At the DFT-PBEsol level, monoclinic TaNbO₅ (Cm, monoclinic) shows a theoretical band-gap energy of 2.8 eV.
According to DFT (LDA), cubic perovskite BaMoO₃ (Pm3̄m, cubic) has a DOS near E_F (about ±0.4 eV) of 0.374 states/eV per atom.
According to DFT-PBEsol, hexagonal Ir₃Co₃Al₂ (P6̄m2, hexagonal) has an E_f of -0.2 eV atom⁻¹.
At the PBE0@PBE level, a (100)-oriented surface of tetragonal ordered Si₀.₅Ge₀.₅ (I4̄m2, tetragonal) (5.9 Å thick hydrogen-passivated film) shows a theoretical minimum direct energy gap of 2.780 eV.
According to WC, a (112̄0)-oriented surface of trigonal NbVN₂ (P3m1, trigonal) (9.3 Å thin film) has a work function Φ of 3.7 eV.
According to DFT-PBEsol, Cu substituting for Zn in ZnSnN2 (R3m) (1 in 7) (remark: doubtful: the moment doesn't fit the electron count, so bands are partly filled on this k-mesh) has a net magnetic moment of the simulation cell (spin only) of 0.699 μB and a largest local spin magnetic moment μ_spin of 0.255 μB.
According to DFT (LDA), Nb2Cr2CN (P4mm) has a DOS near E_F (about ±0.2 eV) of 0.398 states/eV per atom, a G_Hill of 177.6 GPa, a VRH-averaged elastic modulus E of 448.4 GPa, an elastic modulus C11 of 571.4 GPa, an elastic modulus C12 of 246.8 GPa and an elastic modulus C13 of 159.6 GPa.
According to DFT-r2SCAN, a neutral vacant Sn site (VSn) (site 2 of 2) in orthorhombic ordered Sn₀.₇₅Ge₀.₂₅O₂ (Immm, orthorhombic) (supercell size: 24 atoms) has a theoretical width of the largest electronic gap close to E_F of 1.030 eV and a theoretical highest occupied to lowest unoccupied eigenvalue gap of 0.000 eV.